Simulation summary

Calculations on Hf0.5Zr0.5O2 in the tetragonal P42/nmc structure with Pb replacing 6.25% of the cations, charge-balanced by vacancies on 3.12% of the O sites (0 GPa, Hf15Zr15Pb2O62 quasirandom supercell, single configuration) with r2SCAN+rVV10 (remark: not checked against measurements; the tetragonal cell is distorted, and is tetragonal only on average) yield a calculated band gap (counting any defect levels) of 3.59 eV.